a-GaZnO (Ga:Zn = 5:1), Ga atom (bonded to 4 O at 1.85 to 1.87 Å), defect-free, quenched sample 8 | r²SCAN with semicore states (remark: such values missed their lab check; a learned potential made the glass) | ⁷¹Ga quadrupole coupling C_Q (eQV_zz/h): 12.4 MHz
amorphous In-Ga-Zn oxide (In:Ga:Zn = 1:2:1), Ga atom (bonded to 4 O at 1.83 to 1.87 Å), defect-free, quenched sample 8 | r²SCAN with semicore states (remark: such values missed their lab check; a learned potential made the glass) | ⁷¹Ga quadrupole coupling C_Q (eQV_zz/h): 13.3 MHz
a-InGaO (In:Ga = 1:2), Ga atom (bonded to 4 O; 3.62 Å from the defect) at an O vacancy holding two H (charge 0; as two H on metals; the missing O was bonded to 2 Ga; nearest metals Ga at 1.7 Å, Ga at 1.9 Å, Ga at 2.6 Å, In at 3.4 Å and In at 3.5 Å) | LAK on r²SCAN geometries (remark: such values missed their lab check; a learned potential made the glass; includes a lasting rearrangement of the glass) | ⁷¹Ga quadrupole coupling C_Q (eQV_zz/h): 19.8 MHz
a-InGaO (In:Ga = 2:1), Ga atom (bonded to 4 O; to 5 O without the defect; 2.29 Å from the defect) at an O vacancy holding one H (charge +1; as H on metal; the missing O was bonded to 3 In and 1 Ga; nearest metals In at 2.2 Å, In at 2.2 Å, In at 2.2 Å, Ga at 2.3 Å and Ga at 4.0 Å) | HSE06 on r²SCAN geometries (remark: such values missed their lab check; a learned potential made the glass) | ⁷¹Ga quadrupole coupling C_Q (eQV_zz/h): 21.4 MHz
amorphous Ga-Zn oxide (Ga:Zn = 2:1), Ga atom (neighbours O at 1.82, 1.85, 1.86 and 1.86 Å; nearest metal Ga at 2.94 Å; 3.04 Å from the defect) at interstitial H (charge +1; as a hydroxyl; nearest metals Zn at 2.4 Å, Zn at 2.5 Å, Ga at 2.6 Å, Zn at 2.7 Å and Ga at 3.0 Å) | r2SCAN (remark: such values missed their lab check; a learned potential made the glass; includes a lasting rearrangement of the glass; the sign means little, as η is near 1) | ⁷¹Ga quadrupole coupling C_Q (eQV_zz/h): -12.3 MHz | η (EFG): 0.97
a-GaZnO (Ga:Zn = 1:1), Ga atom (bonded to 5 O; 3.49 Å from the defect) at interstitial H (charge -1; as H on metal; nearest metals Ga at 1.6 Å, Zn at 2.1 Å, Ga at 2.9 Å, Zn at 3.0 Å and Zn at 3.3 Å) | HSE06 on r²SCAN geometries (remark: such values missed their lab check; a learned potential made the glass; usually not the lowest form at this charge) | ⁷¹Ga quadrupole coupling C_Q (eQV_zz/h): 20.4 MHz
amorphous mixed oxide of indium, gallium and zinc in the atomic proportions 3:2:1, Ga atom (bonded to 4 O; 2.79 Å from the defect) at interstitial H (charge +1; as a hydroxyl; nearest metals In at 2.6 Å, In at 2.7 Å, In at 2.7 Å, Ga at 2.8 Å and In at 3.0 Å) | HSE06 on r²SCAN geometries (remark: such values missed their lab check; a learned potential made the glass) | ⁷¹Ga quadrupole coupling C_Q (eQV_zz/h): 23.8 MHz
a-InGaO (In:Ga = 1:5), Ga atom (bonded to 4 O at 1.83 to 1.95 Å), defect-free, quenched sample 3 | LAK on r²SCAN geometries (remark: such values missed their lab check; a learned potential made the glass; the sign means little, as η is near 1) | ⁷¹Ga quadrupole coupling C_Q (eQV_zz/h): 25.9 MHz
amorphous phase of InGaZnO<sub>4</sub> (3 K/ps quench), Ga atom (with a share of the trapped electrons; neighbours O at 1.93, 2.03, 2.03 and 2.07 Å; nearest metal Ga at 2.60 Å; 1.21 Å from the defect) at an O vacancy with one H 3.7 Å away (charge -1; as H on metal; the missing O was bonded to 1 In, 1 Ga and 2 Zn; the metals nearest to the vacant site are Ga at 1.2 Å, Ga at 1.7 Å, Ga at 2.8 Å, Zn at 3.0 Å and In at 3.3 Å) | HSE06 on r²SCAN geometries (remark: such values missed their lab check; a learned potential made the glass; it may ionize in a larger cell; metals trap two of the electrons, and in HSE06 such forms are almost never as stable as charge +1; the sign means little, as η is near 1) | ⁷¹Ga quadrupole coupling C_Q (eQV_zz/h): -13.6 MHz | η (EFG): 0.89
amorphous Ga-Zn oxide (Ga:Zn = 1:2), Ga atom (bonded to 4 O at 1.84 to 1.92 Å), defect-free, quenched sample 3 | r²SCAN with semicore states (remark: such values missed their lab check; a learned potential made the glass) | ⁷¹Ga quadrupole coupling C_Q (eQV_zz/h): 14.4 MHz
a-InGaO (In:Ga = 3:1), Ga atom (bonded to 4 O; 3.56 Å from the defect) at an O vacancy holding two H (charge 0; as two H on metals; the missing O was bonded to 2 In and 2 Ga; nearest metals Ga at 1.8 Å, In at 2.3 Å, Ga at 2.5 Å, In at 2.6 Å and Ga at 3.5 Å) | r2SCAN (remark: such values missed their lab check; a learned potential made the glass) | ⁷¹Ga quadrupole coupling C_Q (eQV_zz/h): 22.9 MHz | η (EFG): 0.37
amorphous mixed oxide of indium, gallium and zinc in the atomic proportions 1:3:2, Ga atom (with a share of the trapped electrons; neighbours O at 1.90, 1.91 and 1.96 Å; nearest metal Zn at 2.43 Å; 1.75 Å from the defect) at an O vacancy with one H 3.9 Å away (charge -1; as H on metal; the missing O was bonded to 2 Ga and 1 Zn; the metals nearest to the vacant site are Zn at 1.2 Å, Ga at 1.8 Å, Ga at 2.2 Å, Zn at 3.1 Å and Zn at 3.6 Å) | HSE06 on r²SCAN geometries (remark: such values missed their lab check; a learned potential made the glass; metals trap two of the electrons, and in HSE06 such forms are almost never as stable as charge +1; includes a lasting rearrangement of the glass) | ⁷¹Ga quadrupole coupling C_Q (eQV_zz/h): -31.2 MHz | η (EFG): 0.45
amorphous mixed oxide of indium, gallium and zinc in the atomic proportions 1:1:2, Ga atom (bonded to 4 O; 2.43 Å from the defect) at an O vacancy (charge +2; the missing O was bonded to 1 Ga and 3 Zn; nearest metals Zn at 1.7 Å, Zn at 2.4 Å, Ga at 2.4 Å, Zn at 3.0 Å and Ga at 3.3 Å) | LAK on r²SCAN geometries (remark: such values missed their lab check; a learned potential made the glass; includes a lasting rearrangement of the glass) | ⁷¹Ga quadrupole coupling C_Q (eQV_zz/h): 36.2 MHz
amorphous mixed oxide of indium, gallium and zinc in the atomic proportions 1:4:1, Ga atom (bonded to 5 O at 1.84 to 2.23 Å), defect-free, quenched sample 8 | r²SCAN with semicore states (remark: such values missed their lab check; a learned potential made the glass) | ⁷¹Ga quadrupole coupling C_Q (eQV_zz/h): -26.4 MHz
amorphous In-Ga-Zn oxide (In:Ga:Zn = 2:3:1), Ga atom (bonded to 5 O at 1.85 to 2.29 Å), defect-free, quenched sample 8 | r²SCAN with semicore states (remark: such values missed their lab check; a learned potential made the glass) | ⁷¹Ga quadrupole coupling C_Q (eQV_zz/h): 28.3 MHz
Ga<sub>2</sub>O<sub>3</sub> in the amorphous phase, Ga atom (bonded to 4 O; 3.27 Å from the defect) at an O vacancy holding one H (charge -1; as H on metal; the missing O was bonded to 3 Ga; nearest metals Ga at 1.7 Å, Ga at 1.9 Å, Ga at 2.1 Å, Ga at 3.1 Å and Ga at 3.3 Å) | HSE06 on r²SCAN geometries (remark: such values missed their lab check; a learned potential made the glass; metals trap two of the electrons; includes a lasting rearrangement of the glass; the sign means little, as η is near 1) | ⁷¹Ga quadrupole coupling C_Q (eQV_zz/h): 17.0 MHz